At the HSE06 on r2SCAN geometries level, an H atom (neighbours Zn at 1.73 Å (which has 3 O), Zn at 1.77 Å (3 O); nearest O at 2.54 and 2.66 Å) at an O vacancy holding one H (charge -1; as H on metal; the missing O was bonded to 1 In and 2 Zn; nearest metals Zn at 1.7 Å, In at 1.9 Å, Zn at 2.0 Å, Zn at 3.1 Å and Zn at 3.4 Å) in amorphous In-Zn oxide (In:Zn = 1:1) (remark: such values missed their lab check, which had only other elements; a learned potential made the glass; it may ionize in a larger cell; metals trap two of the electrons, and in HSE06 such forms are almost never as stable as charge +1) shows a ²H QCC (C_Q) of 0.048 MHz and a η (EFG) of 0.41.

At the HSE06 level, Ru on Sc's site in cubic Sc2O3 (Ia-3) (on the 8a site with 6 O neighbours at a mean 2.12 Å, with the pure elements as reservoirs) (remark: a hybrid suits this metal reservoir poorly; not checked against measurements) shows a defect formation energy at mid-gap of 7.34 eV, a lowest-formation-energy charge state at midgap of 0.00 e, an E_f(q = +2, EF = E_VBM) of 2.81 eV, an E_f(q = +1, EF = E_VBM) of 4.54 eV, an E_f(q = 0, EF = E_VBM) of 7.34 eV and an E_f(q = -1, EF = E_VBM) of 11.10 eV.

At the rev-vdW-DF2 level, decomposition of Zr(CH3)Br3* to ZrBr3* + CH3* on D0₂₃-structured (I4/mmm) ZrAl3(110) with Al termination (remark: this method puts whole depositions too far uphill) shows a ΔEr (each adsorbed species calculated separately) of 0.43 eV.

According to PBEsol on HSE06 geometries, a complex of fluorine on the oxygen site and lanthanum on the hafnium site in hafnia (Pca21, #29) (charge -1, spin 1/2, on the O site with 3 Hf at a mean 2.10 Å, about C1 symmetry, nucleus: F with 2 Hf at 2.15 to 2.17 Å and 1 La at 2.47 Å, part of the defect, 2.15 Å from the atom with the most spin) (remark: this charge is never the stable one; the electron may be partly the host's own; in a test radical the isotropic part was over 25% off the all-electron value) has a ¹⁹F isotropic hfc constant of -2.24 MHz and an anisotropic hf coupling A_aniso of ¹⁹F (A∥ = A_iso + 2A_aniso) of 3.44 MHz.

According to PBEsol, palladium on the zirconium site in rock salt zirconium nitride (remark: a doubtful electronic state; not checked against measurements) has a formation energy relative to the unstrained crystal at -1.5% hydrostatic volume strain of 57 meV, a formation energy relative to the unstrained crystal at +1.5% hydrostatic volume strain of -61 meV, a ΔEf at +2% biaxial strain in the (001) plane, lowest-energy defect orientation of -231 meV, a strain-induced shift in formation energy for the lowest-energy defect orientation, uniaxial stress along [100], -1% strain of -4 meV and a strain-induced shift in formation energy for the lowest-energy defect orientation, uniaxial stress along [100], +1% strain of -54 meV.

At the r2SCAN level, an O atom (bonded to 1 In, 1 Ga and 1 Zn; 3.12 Å from the defect) at interstitial H (charge -1; as H on metal; nearest metals Ga at 1.6 Å, Ga at 2.7 Å, Zn at 2.7 Å, Zn at 3.0 Å and Zn at 3.3 Å) in amorphous In-Ga-Zn oxide (In:Ga:Zn = 1:2:1) (remark: not checked against measurements; a learned potential made the glass; usually not the lowest form at this charge; without the cell's charged background, about 0.2 eV higher per unit of positive charge; with the core hole its sign may differ) shows an initial-state O 1s core-level shift (CLS) from the mean O binding energy in the defect-free film of -0.30 eV and an initial-state O 1s core-level shift (CLS) from the same atom's binding energy in the pristine structure of -0.12 eV.

At the rev-vdW-DF2 level, atomic Br on NbSi2(10-12), Si termination, precovered by 15.6 Si per nm² (supercell area of 1.53 nm²) (remark: the surface itself rearranges; the layer rearranges into a lower form than its reference; an adsorbed state may be short-lived; the layer has a lower arrangement that the search missed; the layer is metastable) shows a net Bader charge of the adsorbate of -0.65 e, a work function change upon adsorption, ΔΦ of 0.04 eV and a highest-frequency harmonic mode of the adsorbate of 188 cm-1.

At the r2SCAN+rVV10 level, the reaction Si-H* + Si3H8 → Si-SiH2(SiH3)* + SiH4 (ligand exchange on a hydrogen-ended surface) on Si(100)-(2×1), with one H on each dimer atom (1.18 nm² cell) (remark: its k-points omit Γ, so the gap may be too wide) shows a top of the slab's occupied states referenced to vacuum before the step of -5.25 eV, an E_LUMO − E_vac of the slab before reaction of -3.56 eV and an E_HOMO − E_vac of the slab after the reaction step with any gaseous product removed of -5.24 eV.

According to r2SCAN molecular dynamics, one impact of a neutral 50 eV Ar atom on pristine (100) facet of TiN (incident at 55° from the normal, on a line that passes 1.00 Å from N at the top and 0.68 Å from Ti 0.2 Å below the top, slab at 0 K, depths below the host's highest atom, negative above it) (remark: one trajectory, not a mean) has a change in potential energy ΔU at t = 0.8 fs of -0.03 eV, a change in potential energy ΔU at t = 5 fs of -0.04 eV, a change in potential energy ΔU at t = 9.2 fs of -0.04 eV, a change in potential energy ΔU at t = 13.4 fs of -0.01 eV, a change in potential energy ΔU at t = 17.6 fs of 0.12 eV and a change in potential energy ΔU at t = 21.8 fs of 0.77 eV.

At the r2SCAN level, an O atom (bonded to 1 Ga and 3 Zn; 3.45 Å from the defect) at interstitial H (charge -1; as H on metal; nearest metals Zn at 1.7 Å, Ga at 1.7 Å, Zn at 2.5 Å, Zn at 2.9 Å and Zn at 3.1 Å) in amorphous In-Ga-Zn-O (In:Ga:Zn = 1:3:6) (remark: such values missed their lab check; a learned potential made the glass; usually not the lowest form at this charge) shows a nuclear quadrupole coupling constant C_Q of ¹⁷O of 2.67 MHz and a η (EFG) of 0.66.

According to collision-limit rate theory on PBE0-D3(BJ)//ωB97X-D3(BJ), the gas-phase formation of Sc(OH)3 and HCl from Sc(OH)2Cl and H2O by protonolysis (remark: the same calculation in ωB97M-V missed its lab check on rates; no saddle was found, and the real rate may be far lower; a structure keeps a stray imaginary mode) has a log10 of an upper bound on the high-pressure-limit rate coefficient in cm³ molecule⁻¹ s⁻¹ at 100 °C of -17.1, a log10 of an upper bound on the high-pressure-limit rate coefficient in cm³ molecule⁻¹ s⁻¹ at 200 °C of -15.4, a log10 of an upper bound on the high-pressure-limit rate coefficient in cm³ molecule⁻¹ s⁻¹ at 300 °C of -14.3 and a log10 of an upper bound on the high-pressure-limit rate coefficient in cm³ molecule⁻¹ s⁻¹ at 400 °C of -13.6.

According to TASK on r2SCAN geometries, Si (Fd-3m) with In on 0.781% of the Si sites (3.9×10²⁰ cm⁻³) (periodic array of neutral dopants, at the undoped r2SCAN lattice, no spin-orbit coupling) (remark: not checked against measurements) has a doping-induced valence band edge shift (aligned at the host cores) of 0.150 eV, an unfolded weight at the valence band edge Ev of 81 %, an indium character of the valence band edge of 7.3 %, a doping-induced conduction band edge shift (aligned at the host cores) of 0.027 eV, a retained spectral weight at the conduction band minimum (CBM) of 98 % and an In share of the CB edge of 0.6 %.

At the optB88-vdW//rev-vdW-DF2 level, the reaction (CH3)2NNH2* → CH3N(CH2)NH2* + H* on Mo(110) precovered with 1.7 PhEt per nm² (1.75 nm² cell, PhEt: ethylbenzene) (remark: the same calculation in rev-vdW-DF2 missed its lab check on clean surfaces' barriers; the search may have missed a lower arrangement of the layer; any barrier to entering the layer is left out) shows a saddle-point energy with respect to the gaseous reactant of -0.94 eV.

According to LAK on r2SCAN geometries, an O atom (bonded to 4 Ga; 3.66 Å from the defect) at interstitial H (charge -1; as a hydroxyl; nearest metals Ga at 2.2 Å, Ga at 2.4 Å, In at 2.7 Å, In at 3.0 Å and Ga at 3.2 Å) in a-In-Ga-O (cation ratio In:Ga = 1:5) (remark: such values missed their lab check; a learned potential made the glass; metals trap two of the electrons, and in HSE06 such forms are almost never as stable as charge +1; includes a lasting rearrangement of the glass) has a nuclear quadrupole coupling constant C_Q of ¹⁷O of -4.01 MHz.

At the rev-vdW-DF2 level, C2H6(ads) on the mixed Sc–Si termination of ScSi(010) (unit cell edges c < a < b) shows a nearest surface Sc distance from adsorbate C of 2.80 Å, a longest carbon-hydrogen bond length in the adsorbate of 1.11 Å and a d(C–C) in the adsorbate of 1.52 Å.

At the r2SCAN ΔSCF level, a complex of gallium on the zirconium site and nitrogen on the oxygen site in monoclinic zirconium dioxide (charge +2, on the O site with 3 Zr at 2.05 to 2.16 Å, atom: Ga with 4 O at 1.89 to 1.99 Å and 1 N at 1.91 Å, part of the defect) (remark: such values missed their lab check, which had only other elements) shows a ΔEB(Ga 2p) relative to Ga_Zr (q = -1) of 0.47 eV, an initial-state term of ΔEB(Ga 2p) (reference: Ga on the Zr site, defect charge -1) of 0.60 eV and a core-hole screening contribution to the Ga 2p binding-energy shift with respect to substitutional Ga_Zr with charge -1 of -0.13 eV.

According to PBEsol, Co (P63/mmc) (in shear on (11-22) along [-1-123], other stresses relaxed) has a separation of the neighboring cobalt atoms pulled apart most when sheared to 14% strain of 2.656 Å, a separation of the neighboring cobalt atoms pulled apart most when sheared to 14.9% strain of 2.674 Å, a separation of the neighboring cobalt atoms pulled apart most when sheared to 15.8% strain of 2.694 Å and a separation of the neighboring cobalt atoms pulled apart most when sheared to 17.5% strain of 2.737 Å.

According to binary-encounter-Bethe (BEB) theory on Hartree-Fock orbitals with an ωB97M-V threshold, gaseous AlCpH2 (name: (cyclopentadienyl)dihydridoaluminium) (remark: this method missed its lab check) has a maximum of the total ionization cross section σ_ion(E) for electron collisions of 14.3 Å².

At the r2SCAN+rVV10 level, the etch step SF4(g) → F (on 2 Ga) + SF3 (on 1 O) (SF4 breaking its S-F bond) on unpassivated β-Ga2O3 (010) surface (cell area 1.37 nm²) (remark: the surface is metastable, as it has a lower form; charges from the smooth valence density) shows a total QTAIM charge of the gas-derived atoms with the reaction products adsorbed of -0.22 e.

According to r2SCAN, an added Pt atom in RhSi (Pnma) (having taken the site of one Rh, which it pushed off) has a partial charge on platinum from Bader analysis of -0.91 e, a magnetic moment on the Pt atom of 0 μ_B, an Ω_rel of 22.0 Å^3, a shortest Pt-Si interatomic distance of 2.41 Å and a shortest Pt-Rh interatomic distance of 2.77 Å.

At the HISS level, a vacancy of Al in rhombohedral LaAlO3 (R-3c) (net spin 1 μB at charge 0 and 0 μB at charge -1) (remark: the same atoms are lower as another defect; one charge is never the lowest (negative U)) shows a total mass-weighted distortion ΔQ (0/-1) of 4.52 amu^½ Å and a largest atomic displacement between the 0 and -1 charge states of 0.53 Å.

According to rev-vdW-DF2, the reaction Ru(CO)4* → Ru(CO)3* + CO* on Ru/Si-terminated CsCl-type RuSi(110) precovered with 5.1 Cl per nm² (0.97 nm² cell) (remark: this method missed its lab check on clean surfaces' barriers; the barrier may be too high, as the path starts above the reactants' lowest state; the saddle has no imaginary mode on a rigid slab; the layer rearranges into a higher form than its reference, and a lower one may exist) has a saddle-point energy with respect to the gaseous reactant of -2.37 eV.

According to HSE06, an O vacancy holding one H in amorphous Ga-Sn-Zn oxide (Ga:Sn:Zn = 1:2:4) (mean over sites) (remark: a learned potential made the glass; not checked against measurements) has a vacancy-filling energy per H relative to H2 gas, with charge 0 empty and +1 filled and the Fermi energy at the conduction-band minimum (negative if favorable) of -0.46 eV and a vacancy-filling energy per H relative to H2 gas, with charge +2 empty and +1 filled and the Fermi energy at the conduction-band minimum (negative if favorable) of -0.89 eV.

According to RPBE ΔSCF on r2SCAN+rVV10 geometries, an In atom (bonded to 3 C, and to 3 Cu of the surface) of intact adsorbed (3-dimethylaminopropyl)dimethylindium on clean Cu(111) surface (adsorbed at an areal density of 1.14/nm²) (remark: its lab check passed, but had no case like this; partly dissociated, with a bond stretched by over 18%; its calibration, in a metal, may not carry over; at best metastable, as a reacted form is lower) has an EB(In 3d5/2) (EF = 0, calibrated to one experimental line) of 443.10 eV.

At the HSE06 level, a near-interface O interstitial at Al2O3 on Al0.25Ga0.75N(0001) (5.4 Å into the Al0.25Ga0.75N from interface 2, the N face, (000-1), of Al0.25Ga0.75N against Al2O3, bonded to 2 Al + 2 Ga at charge +2, bonded to 2 Al + 1 N at charge 0) (remark: one site in one model; includes a wider rearrangement of the stack; the defect moves or rebonds away from this site; this method missed its lab check) shows a defect effective U parameter centered on charge state +1 of -0.20 eV.

At the G0W0@ωB97X-D3(BJ)//ωB97X-D3(BJ) level, gaseous SiF3(NEtMe) (name: (ethylmethylamino)trifluorosilane) (remark: not checked against measurements) shows an ionization energy of occupied level 15, counted from the highest, degenerate levels grouped of 20.8 eV, an ionization energy of occupied level 16, counted from the highest, degenerate levels grouped of 22.6 eV, an ionization energy of occupied level 17, counted from the highest, degenerate levels grouped of 24.6 eV, an ionization energy of occupied level 18, counted from the highest, degenerate levels grouped of 28.6 eV, an ionization energy of occupied level 19, counted from the highest, degenerate levels grouped of 37.5 eV and an ionization energy of occupied level 20, counted from the highest, degenerate levels grouped of 38.3 eV.

At the rev-vdW-DF2 level, SiH2I2 on Si-terminated C54 TiSi2(111) with 8.8 preadsorbed Si atoms per nm² (supercell area of 1.36 nm²) shows a r(I–Si) within the adsorbate of 2.46 Å and a r(Si–H) within the adsorbate of 1.49 Å.

According to optB88-vdW//rev-vdW-DF2, the reaction Me-amd* → CH3NC(CH3)NCH2* + H* on Ru(10-15) precovered with 17.7 Si per nm² (1.35 nm² cell, Me-amd: N,N'-dimethylacetamidinate) (remark: the same calculation in rev-vdW-DF2 missed its lab check on clean surfaces' barriers; an adsorbed state may be short-lived; the surface itself rearranges; the layer rearranges into a lower form than its reference; the layer is metastable; a lower path, on which other bonds change too, may exist) has a transition-state energy relative to the separately adsorbed products of 2.20 eV.

At the r2SCAN+rVV10 level, a Cl atom (bonded to In of the surface) of reacted SiCl4 (split into Cl3Si (on P) and Cl (on In)) on clean InP(110) slab (adsorbed at an areal density of 0.68/nm²) (remark: other products may be lower) shows a distance from adsorbate Cl to the bonded surface In atom of 2.38 Å and a perpendicular height above the outermost heavy atom of the adsorbate-free substrate of 1.7 Å.

At the HSE06 ΔSCF on r2SCAN+rVV10 geometries level, a C atom (bonded to 3 H and N; one of 8 alike) of intact adsorbed Zr(NMe2)4 on dried a-SiO2 slab with a free OH coverage of 1.4 nm⁻² and strained Si exposed at the surface (adsorbed at an areal density of 0.69/nm²) (remark: its lab check passed, but had no case like this; one small patch, and a learned potential made the glass; the surface is metastable, as it has a lower form) shows a C 1s BE (vs. E_vac of the adsorbate-free surface, one-point calibration to experiment) of 291.74 eV.

According to finite-field PBEsol, those unreacted N-H bonds that were held in place (13 per cell) around the step N-H* + SiMe3(NMe2) → N-SiMe3* + HNMe2 on NH2/H-terminated GaN(10-10) (one NH2 on each surface Ga, one H on each surface N) (1.0 nm² surface cell) (remark: not checked against measurements; another conformer than in r2SCAN+rVV10; the product may have lower forms; each bond is taken as a local mode) has a summed IR stretch intensity (after the step, E ⊥ surface) of 70 km/mol.

According to r2SCAN on HSE06 geometries, a complex of hafnium on the aluminum site and the aluminum vacancy in aluminum nitride (charge +1, spin 3/2, about Cs symmetry, nucleus: Al with 4 N at 1.87 to 1.88 Å, 1.87 Å from the atom with the most spin, mean of 2 alike) (remark: the ground state is unsure; the isotropic part lacks core polarization) has a ²⁷Al isotropic hyperfine coupling constant of -9.83 MHz and a ²⁷Al dipolar hyperfine coupling b (A∥ = a_iso + 2b) of 0.31 MHz.